First-principles data

According to DFT (PBEsol), a neutral P-on-Al antisite (6-fold site) in Ba5Al5P in P-6m2 (44-atom cell, from the pure elements) has a formation enthalpy of -0.43 eV.
According to DFT (r2SCAN), Sc₁₀Ge₃Te₃ in No. 157 has an a-axis lattice constant of 8.218 Å and a c lattice constant of 5.824 Å.
According to DFT (PBEsol), P incorporated on the Te sublattice (PTe) in silver aluminium telluride in No. 122 (1-in-16 replacement) has a substitutional energy of 0.88 eV.
At the hybrid DFT (HSE06) level, O incorporated on the N sublattice (ON) (site 2 of 3) in Al₂Ti₈C₃N₃ in No. 156 (x_O = 16.7%) shows an electronic DOS in a window of about ±0.4 eV centered on the Fermi energy of 0.302 states/eV per atom.
According to hybrid DFT (HSE06), Au2In3 in P63/mmc has an electronic DOS in a window of about ±0.2 eV centered on the Fermi energy of 0.329 states/eV per atom.
At the TASK level, a neutral vacancy on the Ti sublattice (VTi) in Al₇Ti in No. 225 (32-atom simulation cell) shows an electronic DOS in a window of about ±0.4 eV centered on the Fermi energy of 0.444 states/eV per atom.
According to PET-MAD-S 1.6 (machine-learned potential), Au₃InSb in No. 59 has an E_f of -0.08 eV atom⁻¹.
At the DFT (LDA) level, a (100) slab of Co₂CaAs₂ in No. 129 (4.0 Å slab) shows a work function Φ of 3.78 eV.
According to SevenNet-0 (machine-learned potential), N incorporated on the O sublattice (NO) (site 3 of 3) in Sc₆O₅ in No. 12 (1-in-15 replacement) has a substitutional energy of 2.00 eV.
According to MACE-MPA-0 (machine-learned potential), neutral interstitial H (Hᵢ) in Cu₄PdPt₄ in No. 139 (27 atoms per supercell, pure elements as reference) has a formation enthalpy of 0.32 eV.
At the hybrid DFT (HSE06) level, a (001) slab of HfCu₂BaSe₄ in No. 23 (4.2 Å slab) shows a surface energy γ of 0.18 J m-2.
According to DFT (PBEsol), a (001) slab of Fe₂Mn in No. 69 (17.9 Å slab) has a mean NN distance of 2.386 Å, a film thickness t from the outermost nuclear positions of 15.76 Å and a minimum atomic pair distance r_min of 2.375 Å.
According to DFT (r2SCAN), PbLi₂S₂Se in No. 36 has an atomic volume of 24.2 Å³ per atom.
In the lab, undoped ZrSiO4 (body-centred tetragonal, I41/amd) shows a band gap of 6.5 eV (approximate experimental value). At the hybrid DFT (HSE06) level, Fe incorporated on the Zr sublattice (FeZr) in zircon (ZrSiO₄) (1-in-6 replacement) (remark: doubtful) shows a calculated largest energy gap near the Fermi level of 3.576 eV and a total spin magnetic moment of the cell of 6 μB.
At the PBEsol+DMFT level, a neutral Pd vacancy in MgPdCuO4 in Imma (28-atom cell) shows a long-time d-shell moment in the paramagnet (maximum over sites) of 1.687 μB and a largest instantaneous d-shell moment m_inst of 1.760 μB.
According to DFT (r2SCAN), Mn₂Sc₂O₇ in No. 227 has a largest atomic spin magnetic moment of 2.672 μB.
According to vdW-DF-C09, KAu3Sn3 in Pmmn (remark: doubtful: it includes the strain energy of another functional's geometry) has an E_f of -0.27 eV atom⁻¹.
According to SOGGA, Pt₂Th in No. 139 has an atomic volume of 20.2 Å³ per atom.
According to DD-RSH-CAM, Zn incorporated on the Mo sublattice (ZnMo) in wolframite-type magnesium molybdate (1-in-4 replacement) has a calculated highest occupied to lowest unoccupied eigenvalue gap of 3.089 eV, a total spin magnetic moment of the cell of 4 μB and a largest atomic spin magnetic moment of 0.911 μB.
At the hybrid DFT (HSE06) level, Y₄Sb₂PBi in No. 123 (remark: doubtful: it includes the strain energy of another functional's geometry) shows a ΔH_mix relative to Y₄Sb₃Bi (Pm3̄m) and Y₄P₃Bi (Pm3̄m) of 48.62 meV/atom.
According to r²SCAN+SOC, Li incorporated on the Au sublattice (LiAu) in Al₂AuZr in No. 123 (1-in-8 replacement) has an electronic DOS in a window of about ±0.4 eV centered on the Fermi energy of 0.385 states/eV per atom.
According to PET-OMat-S (machine-learned potential), ZnCd₄Se₅ in No. 160 has an elastic stiffness c44 of 14.80 GPa, a Voigt-Reuss-Hill Poisson ratio ν_VRH of 0.336, an isotropic aggregate V_P of 3.587 km s⁻¹, a transverse acoustic velocity v_T in polycrystalline form of 1.784 km s⁻¹ and a Debye temperature derived from elastic moduli of 194.9 K.
At the hybrid DFT (HSE06) level, a (112̄0) slab of Cd₃Mg₂S₅ in No. 166 (3.8 Å slab) shows a calculated min. direct gap of 2.358 eV.
At the DFT (PBEsol) level, IrScLiSb in No. 216 shows a hole effective mass (harmonic mean over directions) of 0.333 m_0, a VRH shear modulus G of 68.79 GPa, a polycrystalline Young's modulus (Hill) of 175.8 GPa, an elastic stiffness c11 of 187.2 GPa and an elastic stiffness c12 of 104.1 GPa.
At the PET-OMat-S (machine-learned potential) level, P incorporated on the B sublattice (PB) in molybdenum triboride in No. 166 (1-in-24 replacement) shows a substitutional energy of 1.77 eV.
At the DFT (LDA) level, In₂ZnY in No. 123 shows an electronic DOS in a window of about ±0.4 eV centered on the Fermi energy of 0.384 states/eV per atom.
According to DFT (r2SCAN), a (100) slab of Cu₅Pt₄ in No. 139 (15.8 Å slab) has an electronic DOS in a window of about ±0.2 eV centered on the Fermi energy of 0.721 states/eV per atom.
According to hybrid DFT (HSE06), a film, in (101) orientation, of AlRh₅ (thickness ≈ 11 Å, indexed as {331} in the underlying cubic cell, Co substituted for the outermost Rh) has an electronic DOS in a window of about ±0.2 eV centered on the Fermi energy of 0.539 states/eV per atom, a DOS spin polarization near E_F of -5.45 % and a largest atomic spin magnetic moment of 2.412 μB.
At the hybrid DFT (HSE06) level, a (110) slab of ZrHfCSi in No. 123 (7.5 Å slab) (remark: doubtful) shows a work function Φ of 4.71 eV.
At the MACE-MPA-0 (machine-learned potential) level, Bi incorporated on the Sn sublattice (BiSn) in a sheet of SnTeS₄ (1-in-12 replacement) shows a substitutional energy of 0.71 eV.
At the DFT (LDA) level, a (010) slab of Al₃InSb₄ in No. 8 (6.6 Å slab) shows a valence band maximum below the vacuum level of 4.95 eV.
According to hybrid DFT (HSE06), Ga6As5Sb in Pmm2 has a calculated largest energy gap near the Fermi level of 0.857 eV and a calculated highest occupied to lowest unoccupied eigenvalue gap of 0.857 eV.